First-principles data

According to r2SCAN, the (100) face of tetragonal Cu3CoTi4 in I4mm (4.3 Å film) has a density of states within about 0.2 eV of the Fermi level of 0.890 states/eV per atom.

According to WC, the (311) face of cubic Sn2Ir in Fm-3m (7.7 Å film) has a density of states within about 0.2 eV of the Fermi level of 0.748 states/eV per atom.

According to r²SCAN+rVV10, Y3NiSn5 in P-62m has a density of states within about 0.2 eV of the Fermi level of 0.550 states/eV per atom.

At the PBEsol level, a film, in (0001) orientation, of Ga2Ag3 (about 11 Å thick, with Sn for the outermost Ga) (remark: doubtful: the cells may differ in a second way, such as a distortion that only some of them made, so their differences needn't come from the stated change) shows a density of states within about 0.2 eV of the Fermi level of 0.362 states/eV per atom.

At the vdW-DF-C09 level, tetragonal IrTaCa in P4/nmm shows a density of states within about 0.2 eV of the Fermi level of 0.650 states/eV per atom.

At the HSE12 level, tetragonal Pd2LaGeSb in P4/nmm shows a density of states within about 0.2 eV of the Fermi level of 0.304 states/eV per atom.

At the PBEsol level, the (010) face of orthorhombic Zn2RhIr2Y3Mg in Amm2 (6.2 Å film) shows a density of states within about 0.2 eV of the Fermi level of 0.579 states/eV per atom.

According to r2SCAN, the (110) surface of Ti4VPd3 in P4/mmm (8.1 Å film) (remark: doubtful: the average over energy may be far from the value at the Fermi level itself, and can even change the other way) has a density of states within about 0.2 eV of the Fermi level of 1.215 states/eV per atom.

According to HSEsol, the (11-20) face of rhombohedral Sn4AuNi2 in R-3m (4.2 Å film) (remark: doubtful) has a density of states within about 0.2 eV of the Fermi level of 0.347 states/eV per atom.

At the MS1 level, BaSrIrGa in R3m shows a density of states within about 0.2 eV of the Fermi level of 0.783 states/eV per atom and a mean Fermi velocity of 2.706 10⁵ m/s.

At the r2SCAN level, the (010) face of orthorhombic IrYGe in Pnma (4.3 Å film) shows a density of states within about 0.2 eV of the Fermi level of 0.744 states/eV per atom.

According to HSEsol, the (111) face of cubic niobium metal in Fd-3m (6.6 Å film) has a density of states within about 0.2 eV of the Fermi level of 0.613 states/eV per atom.